Computed values

Formula  Space group  Theory  Sc 3d PDOS at EF (states/eV/Sc atom)  Rh 4d PDOS at EF (states/eV/Rh atom)  Pd 4d PDOS at EF (states/eV/Pd atom)  Zn 3d PDOS at EF (states/eV/Zn atom)
Sc₄RhPd₂Zn  #166  r2SCAN  0.57  0.25  0.23  0.009